First-principles data

When Ce3Pr2TbN6 in C2/m is calculated with r²SCAN, the net magnetization M excluding the 4f moments of praseodymium and terbium is 0.00 μB per formula unit.